{"compound": "SiC(CH3)(NCH3)2* → Me-amd* + Si* on the Ir(111) surface", "system": "Me-amd: N,N'-dimethylacetamidinate", "method": "rev-vdW-DF2", "remark": "not checked against measurements", "reaction energy with each species adsorbed separately [eV]": -2.76}
{"compound": "splitting of CH2CHC* into CH2* + CHC* on the mixed cobalt/silicon-terminated CoSi(100) surface", "method": "r2SCAN+rVV10//rev-vdW-DF2", "remark": "not checked against measurements; the slab's lower magnetic state isn't used", "reaction energy with each species adsorbed separately [eV]": 0.89}
{"compound": "reaction AlH3I* + Cu* → AlH2I* + CuH* on Cu(111)", "method": "optB88-vdW//rev-vdW-DF2", "remark": "this method puts whole depositions too far uphill; a bond is so stretched that an adsorbate may be little more than its pieces", "reaction energy with each species adsorbed separately [eV]": 0.02}
{"compound": "Si(100)-(2×1), with one H on each dimer atom", "system": "etch step (*Si)SiCl3 + Cl2(g) → *SiCl + SiCl4(g) (Cl2 breaking the last Si-Si back bond; once the site has reacted with 2 HCl), 1.18 nm² cell", "method": "rev-vdW-DF2//r2SCAN+rVV10", "remark": "not checked against measurements; a ligand bridges two atoms, which the equation doesn't show; other bonds change too", "overall reaction energy, separated reactants to separated products [eV]": -1.10}
{"compound": "elementary step CH2* + O* → CH* + OH* on Pt(111)", "method": "RPBE//rev-vdW-DF2", "remark": "not checked against measurements", "reaction energy with each species adsorbed separately [eV]": -0.63}
{"compound": "elementary step CH2CC* + O* → CHCC* + OH* on Ru(0001)", "method": "optB88-vdW//rev-vdW-DF2", "remark": "not checked against measurements", "reaction energy with each species adsorbed separately [eV]": 0.76}
{"compound": "otherwise Cl-covered Ge(001)-2×1", "system": "reaction H* + H* → H2(g) (recombinative desorption) at the two atoms of one dimer (Ge-H and Sn-H), 2.56 nm² cell", "method": "r2SCAN+rVV10", "remark": "not checked against measurements; the surface rearranged as it relaxed", "energy change of reaction, final state = separated products [eV]": 0.99, "reaction energy ΔE before by-product desorption, products adsorbed [eV]": 0.87, "energy cost of desorbing the gaseous product from the surface [eV]": 0.12}
{"compound": "amorphous MoO3 slab with a surface OH density of 4.1 per nm², modeling the native oxide on molybdenum", "system": "reaction O-[C6H11]* + HfCl4 → O-HfCl3* + [C6H11]Cl at a full inhibitor layer of 3-hexyne (bound by hexyne + H* → C6H11*; 2.7 per nm²), 1.46 nm² supercell", "method": "HSE06-D3(BJ)//r2SCAN+rVV10", "remark": "not checked against measurements; one patch of a glass that a learned potential made; other bonds change too", "energy of the adsorbed products relative to the separated reactants [eV]": -0.67, "overall reaction energy, separated reactants to separated products [eV]": -0.36}
{"compound": "the reaction Mo(cyclo[C(CHCH3)CHCHCHCHCH])(PhEt)* → Mo(PhEt)* + cyclo[C(CHCH3)CHCHCHCHCH]* on Mo(321)", "system": "PhEt: ethylbenzene", "method": "optB88-vdW//rev-vdW-DF2", "remark": "this method puts whole depositions too far uphill; close to its periodic image, so may depend on the cell's size", "reaction energy with each species adsorbed separately [eV]": -0.60}
{"compound": "the reaction IrCl(CO)3* → Ir(CO)3* + Cl* on Si-terminated IrSi(011) (axes b < a < c)", "method": "rev-vdW-DF2", "remark": "this method puts whole depositions too far uphill", "reaction energy with each species adsorbed separately [eV]": -0.90}
{"compound": "the reaction PH3* → PH2* + H* on Si-terminated CoSi2(111)", "method": "r2SCAN+rVV10//rev-vdW-DF2", "remark": "not checked against measurements", "reaction energy with each species adsorbed separately [eV]": -0.26}
{"compound": "ligand-elimination step CoH* + H* → Co* + H2* on Co(0001)", "method": "optB88-vdW//rev-vdW-DF2", "remark": "this method puts whole depositions too far uphill", "reaction energy with each species adsorbed separately [eV]": 0.48}